DFT results

antifluorite Li₂Te (No. 225) | PBEsol's bands and phonons, by Fröhlich's formula | Fröhlich coupling α of the more strongly coupled carrier 1.3